Simulation summary

[r2SCAN+rVV10] C12H8INO2 (space group Fdd2): E above hull = 388 meV per atom, cohesion energy = 5.13 eV atom⁻¹, calculated density = 2.08 g/cm³, heat of formation with spin-orbit effects included = -0.003 eV atom⁻¹
[r2SCAN shifted to the HSE06 gap] Li2PmYS4 (space group P2/m) (remark: 4f levels left out): photon energy at which the direct absorption coefficient reaches 1 μm⁻¹ = 3.64 eV, theoretical absorption onset energy minus bandgap = 0.90 eV, photon energy at which the direct absorption coefficient reaches 10 μm⁻¹ = 3.73 eV, α_dir(589 nm) = 0.00 per μm, ideal solar conversion efficiency of a 0.5 micron thick PV cell without phonon-assisted absorption = 1.2 %
[r2SCAN with spin–orbit coupling] Ba2LaF7 (space group Cm): r2SCAN Eg w/ SOC = 5.99 eV
[r2SCAN meta-GGA] Sc4Ni2CuAg (space group R-3m): formation energy per atom = -0.34 eV atom⁻¹